Computed values

Formula; Space group; System; Theory; Remark; Result; measured
LiHNb₂O₆; #146; -; WC; -; hole effective mass mh* harmonically averaged over directions 1.671 m_0; -
Cs₂LuTa₂O₈; #123; -; DFT (PBE); -; "calculated density 6.707 g cm⁻³; mean nearest-neighbour (NN) spacing 2.296 Å; a 3.885 Å; unit-cell edge length c 15.27 Å; ⟨dNN⟩ (Lu site, 12-fold coordination) 2.645 Å"; -
LiH; Fm-3m; +3% uniaxial strain along [110]; HSE06@PBE; -; calculated Eg 3.80 eV; -
Cd4HgSe5; I-4m2; +3% biaxial strain in the (100) plane; r2SCAN meta-GGA; -; "unit-cell edge length c 31.55 Å; calculated density 5.790 g cm⁻³; mean nearest-neighbour (NN) spacing 2.683 Å; shortest bond length from Cd to its first coordination sphere 2.676 Å; largest Cd–ligand distance in the first coordination shell 2.700 Å; (100) out-of-plane strain -2.819 %"; -
MoRu; #187; -1.2% (0001) biaxial strain; DFT-LDA; -; calculated Eg 0.00 eV; unstrained Mo0.5Ru0.5 (alloy): band gap = 0 eV (a metal, no gap)
WTi₃O₈; #8; ε_biax = -2.4% in the (001) plane, all other strains zero; MACE-MPA-0 (machine-learned potential); -; "strain energy Es 14.59 meV atom⁻¹; half-trace of the in-plane stress tensor (compression negative) -8.402 GPa"; -
Ti₃RuNi₂As₃; #38; -; DFT (PBE); -; magnetization M 0.00 μ_B/atom; -
Si₂C₃; #160; pressure: 1.5 GPa; r²SCAN+rVV10; doubtful: the cell's symmetry or starting geometry may have kept it from a lower structure; "unit-cell edge length c 43.43 Å; calculated density 3.188 g cm⁻³; volume change -3.240 %"; -
Na₂CrF₅; #15; -; r2SCAN meta-GGA; -; magnetization M 0.38 μ_B/atom; -
ordered Ga₀.₂₅Al₀.₇₅N; #6; Pm ordering, 33% unlike pairs; MACE-MPA-0 (machine-learned potential); -; formation energy from the elements -1.23 eV atom⁻¹; -
MnI₂; -; freestanding sheet, -2% uniaxial strain along the shortest lattice vector; DFT (PBE); -; E_vac − E_CBM 4.07 eV; -
BiPO₄; #63; pressure: 6 GPa; HSE06@PBE; -; calculated Eg 5.15 eV; BiPO4 (phase not stated) at ambient pressure: band gap = 3.85 eV
MoV₃O₈; #12; +0.75% (001) biaxial strain; HSE06 hybrid DFT; -; calculated Eg 0.00 eV; -
Ti₃Bi; #194; ε_biax = +2% in the (0001) plane, all other strains zero; PET-OMAD-S (machine-learned potential); -; "strain energy Es 10.15 meV atom⁻¹; half-trace of the in-plane stress tensor (compression negative) 4.316 GPa"; -
Sc₄Y₃N₇; #12; -; DFT (PBEsol); -; lowest zone-centre optic mode frequency (negative when imaginary) 142.6 cm^-1; -
GeCrTe₃; -; freestanding sheet, +0.8% in-plane biaxial strain; rSCAN; -; magnetization M 0.60 μ_B/atom; -
Ca3ZnO4; R-3m; -; DFT-LDA; -; "hole effective mass mh* harmonically averaged over directions 0.845 m_0; Hill shear modulus 59.48 GPa; Hill-averaged Young's modulus 156.2 GPa; energy difference ΔE with respect to the Imm2 phase -108.6 meV atom⁻¹; Hill-averaged Poisson ratio 0.313"; -
Zn₃GeO₄; #160; -; rev-vdW-DF2; -; cell volume per atom 12.5 Å^3/atom; -
ordered Sn₀.₅Ge₀.₅Te; #26; -; DFT-LDA; -; density of states N(E) averaged over approximately EF ± 0.2 eV 0.028 states/eV per atom; -
ordered Ga₀.₅Al₀.₅N; #156; +1% uniaxial deformation along [0001]; HSE06@PBE; -; calculated lowest direct bandgap 3.999 eV; -
ordered Sn₀.₂₅Si₀.₇₅O₂; #5; -; rigid-ion Morse (force field); without LO-TO splitting; highest phonon wavenumber at q = 0 (without LO–TO splitting) 1057 cm^-1; -
Na₄TiP₂O₉; #67; shear strain of +6.75% between the [010] and [100] directions; DFT (PBEsol); -; "strain energy Es 3.405 meV atom⁻¹; shear stress τ 1.611 GPa"; -
CdZnSnO₄; #74; -4.5% uniaxial deformation along [100]; HSE06@PBE; -; calculated lowest direct bandgap 2.086 eV; -
TiOsTe; #216; -; DFT (PBE); -; "Hill-averaged Poisson ratio 0.332; longitudinal wave speed cL in a polycrystal 4.820 km s⁻¹; transverse elastic wave velocity in the polycrystal 2.418 km s⁻¹; Debye temperature (elastic) 299.6 K"; -
Ta₂W₂CN₃; #156; -; MACE-MPA-0 (machine-learned potential); -; lowest zone-centre optic mode frequency (negative when imaginary) 30.14 cm^-1; -
V₂Te₂P; -; freestanding sheet; DFT-LDA; -; density of states N(E) averaged over approximately EF ± 0.2 eV 0.658 states/eV per atom; -
TiTaO₄; #119; -; DFT (PBE); -; "calculated density 6.370 g cm⁻³; mean nearest-neighbour (NN) spacing 2.007 Å; a 3.928 Å; unit-cell edge length c 9.894 Å; ⟨dNN⟩ (Ta site, 6-fold coordination) 2.004 Å"; -
RbNb2O5; Cmmm; -; WC; doubtful: it includes the strain energy of another functional's geometry; formation energy from the elements -2.64 eV atom⁻¹; -
bcc Ag; -; -; revPBE; doubtful; density of states N(E) averaged over approximately EF ± 0.2 eV 0.285 states/eV per atom; -
SrAuSi₃; #107; +1.5% (001) biaxial strain; revPBE+D3(BJ); -; "density of states N(E) averaged over approximately EF ± 0.2 eV 0.273 states/eV per atom; half-trace of the in-plane stress tensor (compression negative) 1.960 GPa"; -
willemite-II Si3N4; I-43d; +3% biaxial strain in the (111) plane, other dimensions held; BLYP; -; calculated Eg 3.56 eV; unstrained Si3N4 (amorphous): band gap = 5.0 eV (approximate value)
PtSe₂; #164; at the lattice parameters of PtS₂; r2SCAN meta-GGA; doubtful; mean Fermi velocity ⟨vF⟩ 5.032 10⁵ m/s; -